First-principles data

| Compound | System | Functional | Remark | Result |
|---|---|---|---|---|
| reaction Ru(C2H5)(Cp)* → Ru(Cp)* + C2H5* on Ru(0001) | - | optB88-vdW//rev-vdW-DF2 | this method puts whole depositions too far uphill | reaction energy (each species adsorbed separately) -0.53 eV |
| SiH2OH* → SiH2* + OH* on Mo(111) | - | optB88-vdW//rev-vdW-DF2 | not checked against measurements | reaction energy (each species adsorbed separately) -0.13 eV |
| amorphous SiO2 surface with an OH density of 4.1 nm⁻² | reaction [C2H3O2]* + Hf(NMe2)4 → NMe2* + [C2H3O2]Hf(NMe2)3 (Hf(NMe2)4 = tetrakis(dimethylamido)hafnium) at a full inhibitor layer of acetic acid (bound by AcOH + OH* → C2H3O2* + H2O; 3.4 per nm²), less one molecule per cell,, 1.45 nm² cell | HSE06-D3(BJ)//r2SCAN+rVV10 | not checked against measurements; one patch of a glass that a learned potential made; the slab has a lower form | reaction energy (from the separated reactants to the adsorbed products) -1.50 eV; reaction energy (from the separated reactants to the separated products) -0.59 eV |
| the reaction SiHCl2* → SiHCl* + Cl* on Rh(211) | - | r2SCAN+rVV10//rev-vdW-DF2 | not checked against measurements; the slab's lower magnetic state isn't used | reaction energy (each species adsorbed separately) -1.12 eV |